{"formula": "W4S7Se", "sg": "Cm, #8", "xc": "rVV10", "volume [Å³ per atom]": 19.0}
{"formula": "ScIn2N3", "sg": "P3m1", "case": "-2% biaxial strain in the (0001) plane", "xc": "PBEsol", "volume [Å³ per atom]": 14.7}
{"formula": "PtNiSi", "sg": "P3m1, #156", "case": "+3.6% strain applied along the [1-100] axis", "xc": "HSEsol", "volume [Å³ per atom]": 12.9}
{"formula": "TiRuPdGa", "sg": "I-4m2", "xc": "LDA", "volume [Å³ per atom]": 13.8}